First-principles data

With rev-vdW-DF2, we obtain for an Ag substitutional on Fe in CdI2-type iron diiodide (1 of 8 replaced) a substitution energy of -0.25 eV.
With HSE06@PBE, we obtain for Sn2MgO3 (010) (#11) (film 4.0 angstroms in thickness) a calculated smallest direct gap of 3.442 eV.